| Compound | Symmetry | Functional | Result |
|---|---|---|---|
| CaGa$_{2}$P$_{2}$ | R$\bar{3}$m | DFT (r2SCAN) | in-plane (ab) electron effective mass 0.26 m₀; electron effective mass m$_{e}$* along the c direction 1.3 m₀ |
| Ba$_{3}$PdSn$_{3}$ | C2/m | DFT (r2SCAN) | N(E$_{F}$) 0.26 per eV per atom |
| Sc2CrRu5B2 | P4/mbm | DFT (r2SCAN) | mean Bader charge on scandium atoms 1.58 e; mean Bader charge on chromium atoms 0.69 e; mean Bader charge on ruthenium atoms -0.63 e; mean Bader charge on boron atoms -0.35 e |
| LuRhIn | Pnma | DFT (r2SCAN) | N(E$_{F}$) 0.44 per eV per atom |
| La$_{3}$NpO$_{8}$ | Cmcm | DFT (r2SCAN) | E_above_hull 29 meV/atom; atomization energy per atom 6.66 eV atom⁻¹; density 7.23 g/cc; E$_{form}$ (SOC) -3.452 eV atom⁻¹ |
| α-GeMg$_{2}$O$_{4}$ | - | DFT (r2SCAN) | C11 195 GPa; C12 66.1 GPa; C13 65.4 GPa; C22 221 GPa; C23 64.9 GPa; C33 323 GPa |
| F$_{6}$OsRb$_{2}$ | P$\bar{3}$m1 | hybrid DFT (HSE06) | computed direct band gap 2.34 eV |
| Zr2NiRhCu2In2 | P-4m2 | DFT (r2SCAN) | average Bader volume per Zr atom 13.9 Å3; average Bader volume per Ni atom 16.3 Å3; average Bader volume per Rh atom 20.5 Å3; average Bader volume per Cu atom 14.9 Å3; average Bader volume per In atom 18.0 Å3 |
| AgPt$_{2}$Sn | Fm$\bar{3}$m | DFT (r2SCAN) | N_5d(E$_{F}$) of Pt in states/(eV·Pt atom) 0.33; N_4d(E$_{F}$) of Ag in states/(eV·Ag atom) 0.070; N_5s(E$_{F}$) of Sn in states/(eV·Sn atom) 0.085; N_5p(E$_{F}$) of Sn in states/(eV·Sn atom) 0.37 |
| Mg3MnCl8 | R-3m | r²SCAN+U+rVV10 shifted to the HSE06 gap | ordinary refractive index at 589 nm 1.76; refractive index n in the crystallographic c direction at λ = 589 nm 1.73 |
| Cl$_{4}$MgV | P2/m | r²SCAN+U+rVV10 | volume per atom 21.8 Å³/atom |
| Sc5CSe4 | I4/m | DFT (r2SCAN) | mean Bader charge on scandium atoms 1.63 e; mean Bader charge on carbon atoms -2.33 e; mean Bader charge on selenium atoms -1.45 e |
| BrCs$_{3}$O | P6$_{3}$/mmc | r²SCAN+rVV10 shifted to the HSE06 gap | direct-transition absorption onset at α = 1 × 10⁴ cm⁻¹ 3.23 eV; computed E$_{onset}$ − E$_{g}$ 0.22 eV; direct-transition absorption onset at α = 10 × 10⁴ cm⁻¹ 4.29 eV; α$_{dir}$(589 nm) 0.00 per μm; theoretical maximum power conversion efficiency of a 0.5 μm thick solar cell from direct absorption 2.5 % |
| Sr2CaPd3As4 | P-4m2 | DFT (r2SCAN) | bulk resistivity times mean free path along the axis where the product is largest 71.5 ×10⁻¹⁶ Ω m² |
| SrAgCrF6 | P21/c | r²SCAN+U | magnetisation μ$_{0M}$ 0.28 T |
| Br$_{6}$KNaOs | P$\bar{3}$1c | r²SCAN+rVV10 | m*$_{DOS}$ (electrons) 11 m₀; N$_{c}$ at 300 K 8.8e+20 cm^-3; E(next same-spin CB) − E(lowest CB) 0.00 eV; hole effective mass 11 m₀; hole DOS mass m$_{dh}$ 5.5 m₀; 300 K effective density of valence-band states N$_{V}$ 3.2e+20 cm^-3 |
| AuMg$_{5}$Pd$_{4}$ | P4/mmm | DFT (r2SCAN) | interband contribution to ε$_{2}$ at 0.5 eV 99; interband contribution to ε$_{2}$ at 0.75 eV 42; interband contribution to ε$_{2}$ at 1 eV 19; interband contribution to ε$_{2}$ at 1.25 eV 11; interband contribution to ε$_{2}$ at 1.5 eV 7.1; interband contribution to ε$_{2}$ at 2 eV 6.8 |
| La$_{6}$MoO$_{12}$ | R$\bar{3}$ | DFT (r2SCAN) | in-plane (ab) electron effective mass 20 m₀; electron effective mass m$_{e}$* along the c direction 10 m₀ |
| AlGa$_{14}$Sn | P4/mmm | DFT (r2SCAN) | interband contribution to ε$_{2}$ at 0.5 eV 138; interband contribution to ε$_{2}$ at 0.75 eV 59; interband contribution to ε$_{2}$ at 1 eV 62; interband contribution to ε$_{2}$ at 1.25 eV 53; interband contribution to ε$_{2}$ at 1.5 eV 52; interband contribution to ε$_{2}$ at 2 eV 17 |
| CrFeRh$_{2}$ | I$\bar{4}$m2 | DFT (r2SCAN) | shortest Cr–Rh distance 2.65 Å; shortest Fe–Rh distance 2.65 Å |
| F$_{6}$K$_{2}$Rb$_{3}$Tl | C2/m | DFT (r2SCAN) | C46 -3.8 GPa |
| L10 HgPd | - | DFT (r2SCAN) | avg. Im ε$_{inter}$ for λ from 800 to 2500 nm 15 |
| CoO$_{6}$Sr$_{2}$Tc | P$\bar{1}$ | r²SCAN+U | volume per atom 12.2 Å³/atom |
| AgBaPd | P$\bar{6}$m2 | DFT (r2SCAN) | N(E$_{F}$) 0.34 per eV per atom |